Computed values

Within LDA against the same mixture relaxed again, Bi2TiO5 (space group No. 36) (compare: mixture) is found to have an energy in LDA above the mixture of its competing phases of 36 meV per atom.